Calculated properties

| Crystal | Case | Method | Remark | Result |
|---|---|---|---|---|
| amorphous In-Zn-O with In:Zn = 1:3 | O atom (of those within 4 Å) whose 1s level changes most at interstitial H (charge -1) | r2SCAN ΔSCF | not checked against measurements; a learned potential made the glass; some sites include a lasting rearrangement of the glass; most sites probably have a lower form | scatter (1σ) of the core-level O 1s binding-energy shift (over 16 sites) 0.40 eV |
| amorphous 4:1:1 indium-gallium-zinc oxide | O atom (of those within 4 Å) whose 1s level changes most at an O vacancy holding one H (charge +1) | r2SCAN ΔSCF | not checked against measurements; a learned potential made the glass; some sites include a lasting rearrangement of the glass | scatter (1σ) of the core-level O 1s binding-energy shift (over 12 sites) 0.31 eV |